Calculated properties

We ran MACE-MPA-0 (machine-learned potential) on Fe2CoNi (P4/mmm) (-4.5% biaxial strain in the (110) plane) and found that its elastic strain energy is 61.42 meV/atom and its direction-averaged in-plane stress σip (positive for tension) is -20.62 GPa.
When monoclinic Rh10SnGe5 (Pm) ((001)-plane biaxial strain: -3%) is calculated with PET-OMat-S (machine-learned potential), the elastic strain energy is 17.77 meV/atom and the direction-averaged in-plane stress σip (positive for tension) is -6.562 GPa.